[r2SCAN+rVV10] rock-salt PuSb: interband ε2 (0.5 eV) = 24, interband ε2 (0.75 eV) = 19, interband ε2 (1 eV) = 14, interband ε2 (1.25 eV) = 13, interband ε2 (1.5 eV) = 13, interband ε2 (2 eV) = 12
[r2SCAN+rVV10] C12H16CoN2O8 in Imm2: electrons per atom (filled shells, C 2p) = 2.5, band centre from the valence band top (filled shells, C 2p) = -5.72 eV, electrons per atom (filled shells, O 2p) = 4.9, band centre from the valence band top (filled shells, O 2p) = -4.83 eV
[DFT (r2SCAN)] MgNbRu2 in Fm-3m: shear modulus = 89.3 GPa, Young's modulus = 234 GPa, Poisson ratio = 0.31, density = 8.78 g/cm³, hydrostatic bulk modulus = 203 GPa, universal anisotropy index = 0.01
[r2SCAN+rVV10] ordered ZnTe0.8Se0.2 in P3m1: mean Bader basin volume (Zn) = 16.3 Å³, mean Bader basin volume (Te) = 38.6 Å³, mean Bader basin volume (Se) = 33.4 Å³
[r2SCAN+rVV10] ordered SnI0.5Cl1.5 in C2/m: band centre from the valence band top (filled shells, Cl 3p) = -2.63 eV
[DFT (r2SCAN)] Pt in I4/mmm: nearest neighbours (Pt–Pt) = 2.62 Å
[DFT (r2SCAN)] RbUTaO6 in Imma: mean Bader basin volume (Rb) = 31.3 Å³, mean Bader basin volume (U) = 14.2 Å³, mean Bader basin volume (Ta) = 9.0 Å³, mean Bader basin volume (O) = 16.5 Å³
[r2SCAN shifted to the HSE06 gap] Ba2AuScO4 in P4/mmm: onset of direct absorption at 1 per μm = 3.23 eV, calculated onset above band gap = 0.18 eV, onset of direct absorption at 10 per μm = 4.22 eV, direct absorption at 589 nm = 0.00 per μm, efficiency of an ideal solar cell 0.5 μm thick by direct absorption = 2.6 %